DFT results

[PET-OMAD-S+D3(BJ) (machine-learned potential)] Al₅GaIn₂S₄Se₄ (space group No. 8): average volume per atom = 22.7 Å^3/atom
[optPBE-vdW] CeCoGe₃ (space group No. 107), (100) surface plane, 6.4 Å thick: magnetization M = 0.11 Bohr magnetons per atom
[MS2] CoGa₃ (space group No. 136), (100) surface plane, 6.2 Å thick: WF = 4.35 eV
[PBEsol] AuCa₂NPt (space group No. 123), P(N), 1 in every 8 substituted: electronic density of states near the Fermi level (within about 0.4 eV) = 0.433 states/eV per atom
[optPBE-vdW] GaIr₂Ti (space group No. 139), (100) surface plane, 6.1 Å thick: electronic density of states near the Fermi level (within about 0.2 eV) = 0.909 states/eV per atom
[PBEsol] Al₃CuNiPdZr₃ (space group No. 174), neutral Zrᵢ, 27-atom simulation cell, with respect to the elemental phases: defect formation enthalpy ΔHf = 4.75 eV
[r²SCAN+D3(BJ)] Se₄TeZr (space group No. 10), Hf(Zr), 1 in every 4 substituted: 50th-percentile optical transition energy = 2.760 eV
[MACE-MPA-0 (machine-learned potential)] Hf4ZrCu (space group P4/mmm): isotropic shear modulus μ (Hill approximation) = 42.73 GPa, Young's modulus (Voigt–Reuss–Hill average) = 112.8 GPa, C11 = 173.9 GPa, C12 = 55.60 GPa, C13 = 89.18 GPa, C33 = 126.6 GPa